B3LYP predicts that Cd<sub>3</sub>Zn<sub>3</sub>Se<sub>5</sub>Te (P3m1, No. 156) has a calculated smallest valence-to-conduction band gap at the same k-point of 1.587 eV.